First-principles data

[r2SCAN+rVV10] α-cristobalite SiO2(101) with 4.9 single silanols per nm², surface O atom (bonded to Si, and to Ru of the adsorbate; accepting an H bond from O; 0.5 Å below the adsorbate-free surface's top heavy atom) beside the adsorbed product of the step O-H* + Ru(EtCp)(dmpd) → O-Ru(EtCp)* + Hdmpd (dmpd = 2,4-dimethylpentadienyl), coverage 0.61 per nm² (remark: the product may have lower forms): bond length O-Si = 1.59 Å, bond length O-Ru (to the adsorbate) = 2.06 Å, hydrogen-bond length from H to its acceptor (accepted from O) = 2.05 Å